Computed values

Compound	Symmetry	System	Functional	Mean NN distance [angstrom]	Geometric slab thickness excluding atomic radii [angstrom]	Shortest interatomic distance [angstrom]
Al₂Pt₅Y	I4/mmm, tetragonal	(100) surface plane, film thickness 8.1 Å	r²SCAN	2.587	6.504	2.484
AuKBr₃	C2/m, monoclinic	(100) surface plane, film thickness 16.2 Å	r²SCAN	2.624	15.94	2.424
ErMnO3	Pnma	(001) surface, 5.2 Å film	PBEsol	1.933	4.238	1.817
Ba₄As₂O	I4mm, tetragonal	(100) surface plane, film thickness 10.1 Å	r²SCAN	2.857	9.038	2.591